Calculated properties

formula & symmetry & theory & remark & mixing energy relative to NaH and RbH in the P63/mmc structure [meV per atom] \\
\hline
hexagonal RbNa₅H₆ (rubidium sodium hydride) & P6̄2m & DFT (LDA) & doubtful: the cell and its end members may not have kept one structure & 37 \\